First-principles data

WC predicts that the (0001) surface plane of hexagonal GeO2 (7.6 Å film) has a conduction band minimum below the vacuum level of 5.3 eV.

DFT (PBEsol) gives the (11-20) surface plane of LiSbZn (P6_3mc) (6.5 Å film) a conduction band minimum below the vacuum level of 4.2 eV.